DFT results

V<sub>4</sub>SiC<sub>2</sub>P [P-6m2, hexagonal] by r2SCAN meta-GGA → ⟨V<sub>Bader</sub>⟩(V) 8.5 Å3, ⟨V<sub>Bader</sub>⟩(Si) 17.3 Å3, ⟨V<sub>Bader</sub>⟩(C) 10.8 Å3, ⟨V<sub>Bader</sub>⟩(P) 16.1 Å3
Nd<sub>3</sub>Ni<sub>13</sub>B<sub>2</sub> [P6/mmm, hexagonal] by r2SCAN meta-GGA → ⟨V<sub>Bader</sub>⟩(Nd) 17.4 Å3, ⟨V<sub>Bader</sub>⟩(Ni) 12.8 Å3, ⟨V<sub>Bader</sub>⟩(B) 7.8 Å3
PtAu<sub>3</sub>In<sub>2</sub> [C2/m, monoclinic] by r2SCAN meta-GGA → ⟨V<sub>Bader</sub>⟩(Pt) 22.6 Å3, ⟨V<sub>Bader</sub>⟩(Au) 19.8 Å3, ⟨V<sub>Bader</sub>⟩(In) 16.7 Å3
CrAu<sub>14</sub>Al [Amm2, orthorhombic] by r2SCAN meta-GGA → ⟨V<sub>Bader</sub>⟩(Cr) 11.2 Å3, ⟨V<sub>Bader</sub>⟩(Au) 18.6 Å3, ⟨V<sub>Bader</sub>⟩(Al) 6.4 Å3
C14 MgIr<sub>2</sub> by r2SCAN meta-GGA → ⟨V<sub>Bader</sub>⟩(Mg) 5.8 Å3, ⟨V<sub>Bader</sub>⟩(Ir) 21.4 Å3
ZnSc<sub>5</sub>S<sub>8</sub> [F-43m, cubic] by r2SCAN meta-GGA → ⟨V<sub>Bader</sub>⟩(Zn) 14.2 Å3, ⟨V<sub>Bader</sub>⟩(Sc) 10.6 Å3, ⟨V<sub>Bader</sub>⟩(S) 28.9 Å3
Sr<sub>2</sub>GaAl [P2<sub>1</sub>/m, monoclinic] by r2SCAN meta-GGA → ⟨V<sub>Bader</sub>⟩(Sr) 24.1 Å3, ⟨V<sub>Bader</sub>⟩(Ga) 44.4 Å3, ⟨V<sub>Bader</sub>⟩(Al) 37.5 Å3
C17H14O3S [P-1] by r2SCAN+rVV10 → ⟨V<sub>Bader</sub>⟩(C) 10.7 Å3, ⟨V<sub>Bader</sub>⟩(H) 6.5 Å3, ⟨V<sub>Bader</sub>⟩(O) 17.1 Å3, ⟨V<sub>Bader</sub>⟩(S) 5.6 Å3